DFT results

Within r2SCAN+U, MnV(PO4)2 [P1, no. 1] is found to have a ΔEf of -2.46 eV atom⁻¹. Within r2SCAN+rVV10, Ba5H4S2 [R-3m, no. 166] is found to have a ΔEf of -1.20 eV atom⁻¹. AgPd4O8 [C2/m] was studied in DFT (r2SCAN), where its ΔEf equals -0.39 eV atom⁻¹. Sr2Rh4CuSn3 [P-4m2, no. 115] was studied in DFT (r2SCAN), where its ΔEf equals -0.55 eV atom⁻¹. Within DFT (r2SCAN), Zn3Ga7 [C2/m, no. 12] is found to have a ΔEf of 0.12 eV atom⁻¹. Within DFT (r2SCAN), MnRuRhSn [F-43m, no. 216] is found to have a ΔEf of -0.40 eV atom⁻¹. La2Rh4Zn3 [Cmce] was studied in DFT (r2SCAN), where its ΔEf equals -0.64 eV atom⁻¹. Within DFT (r2SCAN), Ti4AlC2As [P-6m2, no. 187] is found to have a ΔEf of -0.88 eV atom⁻¹. Within DFT (r2SCAN), Ba3Au4In4 [Immm, no. 71] is found to have a ΔEf of -0.69 eV atom⁻¹. Cs3RbRu2O8 [P-3m1, no. 164] was studied in DFT (r2SCAN), where its ΔEf equals -1.49 eV atom⁻¹. CaMn2(PO4)2 [C2/c, no. 15] was studied in r2SCAN+U, where its ΔEf equals -2.69 eV atom⁻¹. Within r2SCAN+U, Ho2CuB8O16 [Pbam, no. 55] is found to have a ΔEf of -2.84 eV atom⁻¹.